{"compound": "ZnIn2Se4(100) grown on BaSrTi2O6(110) [perovskite (100)]", "method": "r²SCAN+rVV10", "work of separation [J/m2]": 0.305, "minimum interfacial distance [angstrom]": 3.09, "interface dipole potential [eV]": 0.997}
{"compound": "HgCdO2(100) grown on hexagonal GaN(10-10)", "method": "r²SCAN+rVV10", "work of separation [J/m2]": 0.980, "minimum interfacial distance [angstrom]": 1.47, "interface dipole potential [eV]": 0.543}
{"compound": "TiIr3(110) grown on bcc W(110)", "method": "r²SCAN+rVV10", "work of separation [J/m2]": 5.82, "minimum interfacial distance [angstrom]": 2.52, "contact potential difference Φ(TiIr3) − Φ(W) [eV]": -0.240}
{"compound": "TiSi(001) grown on Ba2ZrO4(110)", "method": "r²SCAN+rVV10", "remark": "this method failed a lab check: work of separation", "work of separation [J/m2]": 1.50}